First-principles data

crystal  symmetry  system  theory  remark  mean density of states in a window of roughly ±0.2 eV centred on EF [states/eV per atom]
LaScTiIr2  I-4m2, tetragonal  -  optB86b-vdW  -  0.965
Sc5Ir4Pd(110)  P4/mmm, tetragonal  4.5 Å film  DFT (PBEsol)  doubtful  0.605
Ti2Pt2In  P4/mbm  (100) surface, 11.0 Å film  DFT (PBEsol)  -  1.073
RhAuCuZn(110)  F-43m, cubic  8.5 Å film  DFT (PBEsol)  -  0.375